1. K3MnCl5 (space group I4/mcm): HSE B0 14 GPa
2. NbRe3S4Se4 (space group P-6m2): PET-MAD-S 1.6 (machine-learned potential) (remark: doubtful: it includes the strain energy of another functional's geometry) formation energy from the elements -0.44 eV/atom